DFT results

1. GaN, P diffusing interstitially, +3 charge state: RPA+ on HSE06's orbitals (remark: this method missed its lab check) (0 0 1) in-plane migration barrier 1.14 eV
2. rhombohedral beta-CuSCN, neutral missing S atom, μ_S at the S-rich limit: r²SCAN E_f (unrelaxed) 2.57 eV, total magnetic moment change ΔM 0.0 Bohr magnetons
3. BN [F-43m], missing N atom adjacent to O at the N position: HSE06 (remark: O_N–v_N can rearrange into a lower defect) metastable (+2/+1) level relative to the valence band maximum 3.17 eV, metastable (+2/+1) level's depth below the conduction band minimum 2.62 eV, metastable (+1/0) level relative to the valence band maximum 2.90 eV, metastable donor ionization energy (+1/0) 2.89 eV
4. Pd2Ge0.476As0.524 [P-62m], random alloy: r²SCAN average Pd–Ge nearest-neighbor distance 2.61 Å, average Pd–As nearest-neighbor distance 2.62 Å
5. InAl2As3 [Cc], Mg on In's site, in the growth that favours it most: r2SCAN+rVV10 with HSE06 band edges energy of formation for net charge 0 with the electron chemical potential at the VBM 1.18 eV, energy of formation for net charge -1 with the electron chemical potential at the VBM 1.22 eV
6. Ba4B2ON4 [Cmce], C on O's site: r2SCAN with HSE06 band edges 0–0 transition energy for electron capture starting from charge state +1 2.41 eV, reorganization energy for electron capture by the q = +1 defect 0.63 eV, mean phonon energy of the q → q − 1 electron-capture transition with q = +1 40 meV, lower-bound Huang-Rhys factor for capture of an electron by the defect with charge +1 15.9, classical electron capture barrier for charge state +1 1.24 eV, vertical emission energy for radiative electron capture by the +1 state 1.77 eV
7. Ba3(AsO4)2 [R-3m], K at the Ba position, 6c site (0, 0, 0.21), most favorable growth conditions for this defect: r2SCAN with HSE06 band edges (remark: further charges may be stable) energy of formation for net charge +1 with the electron chemical potential at the VBM 1.43 eV, energy of formation for net charge 0 with the electron chemical potential at the VBM 1.00 eV, energy of formation for net charge -1 with the electron chemical potential at the VBM 2.34 eV
8. 2H-MoS2 [P63/mmc], Se on S's site next to W on Mo's site: HSE06 complex binding energy (isolated defects minus complex) for Fermi level at the valence band maximum -0.03 eV, complex binding energy (isolated defects minus complex) for Fermi level in the middle of the gap -0.03 eV, complex binding energy (isolated defects minus complex) for Fermi level at the conduction band minimum -0.03 eV, complex binding energy (isolated defects minus complex) for neutral pair from neutral constituents -0.03 eV
9. ScPSe3S [P-1], Mg on Sc's site: r2SCAN+rVV10 with HSE06 band edges (remark: further charges may be stable) FWHM at 300 K of the luminescence from electron capture by a centre of charge 0 0.41 eV
10. BiAs [R3m]: r2SCAN+rVV10 volume 27.9 Å³ per atom
11. baddeleyite-type HfO2, Y at the Hf position adjacent to Si at the Hf position: HSE06 (remark: the host may rearrange around Y_Hf(+1)) complex binding energy (isolated defects minus complex) for Si_Hf[+1] + Y_Hf[+1] ⇌ (Si_Hf–Y_Hf)[+2] 0.56 eV
12. Ta3S5 (1 0 -1) surface [P1], Ta-terminated, with 5 S beneath: r²SCAN workfunction 4.47 eV